DFT results

With DFT (r2SCAN), we obtain for Li2PtAl (110) (F-43m, No. 216) (t_film = 12.7 Å) a mean nearest-neighbor separation of 2.539 Å, a distance between the top and bottom atomic planes of the slab of 11.12 Å and a closest atom–atom distance of 2.440 Å.

With B1WC, we obtain for AgBC4N4 (P-43m, No. 215) a median of the energy distribution of optical transitions of 9.674 eV.

Calculations on In3Ag5 (Amm2, No. 38) with hybrid DFT (HSE06) yield an enthalpy of formation of -0.06 eV per atom.

Calculations on a Ga_Ge center (6-fold site) in titanite-type CaGe2O5 (C2/c, No. 15) (on 1 of 8 sublattice sites) with DD-PBE0 (remark: doubtful: the k-mesh, or the interpolation on it, may be too coarse) yield a computed widest gap in the density of states around E_F of 3.710 eV and a computed gap between the highest occupied and lowest unoccupied levels of 0.000 eV.

Calculations on the (110) surface of Bi2Pd (Fm-3m) (14.3 Å film) with DFT (r2SCAN) yield a workfunction of 4.28 eV.

Calculations on Sb substituting for Hf in a sheet of HfZr2S6 (1 in 4) with hybrid DFT (HSE06) yield a computed widest gap in the density of states around E_F of 0.965 eV, a net spin magnetisation per cell of 1 Bohr magnetons and a highest spin magnetic moment among all atomic sites of 0.187 Bohr magnetons.

With DFT (LDA), we obtain for ordered Mg0.75Zn0.25O (010) (Cm, No. 8) (t_film = 8.2 Å) a valence band maximum below the vacuum level of 5.79 eV.

Calculations on Fe4Pd4Ni (I4/mmm, No. 139) with r²SCAN+rVV10 yield a density of states within about 0.2 eV of the Fermi energy of 0.797 states/eV per atom, a spin polarisation near the Fermi level of -68.44 % and a highest spin magnetic moment among all atomic sites of 3.227 Bohr magnetons.

Calculations on a Pb_S⁰ center (next to 6 Pb) in BaPb2S3 (P-3m1, No. 164) (24-atom supercell, referenced to the pure elements) with hybrid DFT (HSE06) (remark: doubtful: it includes the strain energy of another functional's geometry) yield a formation enthalpy of 3.62 eV.

With BLYP, we obtain for a V_Hf⁰ center in Sc2Hf2N3 (P-1, No. 2) (cell size N_atoms = 28) a density of states within about 0.4 eV of the Fermi energy of 0.354 states/eV per atom.

Calculations on Ti4Mo2CoNi (I4/mmm) with DFT (PBEsol) yield an enthalpy of formation of -0.27 eV per atom.

Calculations on a Hf_Al center (12-fold site) in Fe5Al8 (I-43m, No. 217) (on 1 of 16 sublattice sites) with DFT (r2SCAN) yield a unit-cell parameter a of 8.861 Å, an average bond length at the dopant site (12 nearest neighbors) of 2.740 Å and a lattice volume change on a per-atom basis of 3.233 %.

Calculations on HfTaNb4N6 (P-6m2, No. 187) with MS-B86bl yield a density of states within about 0.4 eV of the Fermi energy of 0.234 states/eV per atom.

Calculations on Fe2CoSn3 (Cmmm, No. 65) with DFT (PBEsol) yield a total magnetic moment per atom of 0.42 Bohr magnetons per atom.

With DFT (PBEsol), we obtain for a V_Au⁰ center (next to 2 Au and 6 Sn) in Au2InSn3 (P-6m2, No. 187) (36-atom supercell, referenced to the pure elements) a formation enthalpy of 0.61 eV.

Calculations on Pt3Ni (100) (I4/mmm, No. 139) (t_film = 7.7 Å) with DFT (PBEsol) yield a workfunction of 5.56 eV.

Calculations on Zr2W2C3 (11-20) (R-3m, No. 166) (t_film = 4.7 Å) with DFT (PBEsol) yield a density of states within about 0.2 eV of the Fermi energy of 0.542 states/eV per atom.

With r²SCAN+D3(BJ)-ATM, we obtain for ordered Mg0.25Cd0.25Zn0.5Te (11-20) (R3m, No. 160) (t_film = 8.8 Å) (remark: doubtful: it includes the strain energy of another functional's geometry) an E_surf of 0.38 J m⁻².

Calculations on FrCrSe2 (11-20) (R-3m, No. 166) (t_film = 3.9 Å) with optB86b-vdW+U (remark: doubtful: it includes the strain energy of another functional's geometry) yield an E_surf of 0.37 J m⁻².

With r²SCAN+D3(BJ), we obtain for Al2SnI6 (R3, No. 146) a volume per atom of 41.0 Å³ per atom.

Calculations on a Va_Ta⁰ center (site 1 of 4) in VTa4NbC6 (P3m1, No. 156) (48-atom supercell, referenced to the pure elements) with r²SCAN+SOC (remark: doubtful: it includes the strain energy of another functional's geometry) yield a formation enthalpy of 4.68 eV.

With DFT (r2SCAN), we obtain for a Sn_Pb⁰ center (site 3 of 6) in ordered Pb3SnSe3.5Te0.5 (Pm, No. 6) (32-atom supercell, referenced to the pure elements) a formation enthalpy of 0.51 eV.

Calculations on BaAu6Ge (10-10) (R-3m, No. 166) (t_film = 9.8 Å) with hybrid DFT (HSE06) yield a workfunction of 3.72 eV.

With hybrid DFT (HSE06), we obtain for the (10-10) surface of La3RhAl3Ge2 (P-62m) (6.2 Å film) (remark: doubtful) a density of states within about 0.2 eV of the Fermi energy of 0.462 states/eV per atom.